DFT results

BaSr3Sb4O14 (space group Amm2) by DFT-r2SCAN → mean distance from Ba to its 6 nearest neighbours 2.607 Å
Ba2Sr2PBr5 (space group Immm) by DFT-HSE06 → mean distance from Ba to its 6 nearest neighbours 3.289 Å